First-principles data

Q: What does hybrid DFT (HSE06) give for TcAs (P213)?
A: The calculated band-gap energy is 1.32 eV.

Q: What does DD-RSH-CAM with spin-orbit coupling give for tetragonal GaNaSe2 (I-42d)?
A: The calculated band-gap energy is 3.56 eV.

Q: What does hybrid DFT (HSE06) give for tetragonal BiOSe (I4/mmm)?
A: The calculated band-gap energy is 1.07 eV.

Task: estimate the hybrid DFT (HSE06) result for orthorhombic V3BiO9 (C2221).
Answer: calculated band-gap energy 4.00 eV